Simulation summary

orthorhombic La4PtSn8 in Pmm2 / r2SCAN / states at the Fermi level: 0.36 per eV per atom
Hf3Ru5B2 in P4/mbm / r2SCAN / states at the Fermi level: 0.59 per eV per atom
tetragonal Y2Ir3ZnGe4 in P-4m2 / r2SCAN / states at the Fermi level: 0.46 per eV per atom
cubic Cr3Ga in Fm-3m / r2SCAN / states at the Fermi level: 0.16 per eV per atom
orthorhombic TaW in Imma / r2SCAN / states at the Fermi level: 0.68 per eV per atom
orthorhombic ZrAtBr2 in Ama2 / r2SCAN+rVV10 / states at the Fermi level: 0.11 per eV per atom
Sr7Sb3O2 in I4/mmm / r2SCAN+rVV10 / states at the Fermi level: 0.29 per eV per atom
tetragonal Ca2IrPd3Ge4 in P-4m2 / r2SCAN / states at the Fermi level: 0.38 per eV per atom
DyGa3 in R-3m / r2SCAN / states at the Fermi level: 0.27 per eV per atom
tetragonal Fe3Rh12Ga in P4/mmm / r2SCAN / states at the Fermi level: 0.82 per eV per atom
orthorhombic LaYIr2Ga4 in Amm2 / r2SCAN / states at the Fermi level: 0.65 per eV per atom
orthorhombic Sr3IrZn2 in Pnma / r2SCAN / states at the Fermi level: 0.60 per eV per atom
orthorhombic Ca3Au3In in Pnma / r2SCAN / states at the Fermi level: 0.43 per eV per atom
Cu6Zn5Ge in P2/m / r2SCAN / states at the Fermi level: 0.24 per eV per atom
tetragonal ordered Mg2.5Zn0.5In4 in I-4 / r2SCAN / states at the Fermi level: 0.41 per eV per atom
tetragonal Co5Ni3 in I-4m2 / r2SCAN / states at the Fermi level: 0.73 per eV per atom
monoclinic Co2Ni2Pt3 in C2/m / r2SCAN / states at the Fermi level: 0.84 per eV per atom
orthorhombic Ca3Pd4Ge4 in Immm / r2SCAN / states at the Fermi level: 0.41 per eV per atom
orthorhombic Ca2Rh4PtB4 in Fmmm / r2SCAN / states at the Fermi level: 0.097 per eV per atom
orthorhombic Sr3In3Sn8 in Immm / r2SCAN / states at the Fermi level: 0.46 per eV per atom
tetragonal La2Ir4Ga3Al in P-4m2 / r2SCAN / states at the Fermi level: 0.40 per eV per atom
cubic Sc2IrGa in Fm-3m / r2SCAN / states at the Fermi level: 0.44 per eV per atom
CaMg14Hf in P4/mmm / r2SCAN / states at the Fermi level: 0.48 per eV per atom
orthorhombic TiNbRu in Cmcm / r2SCAN / states at the Fermi level: 0.41 per eV per atom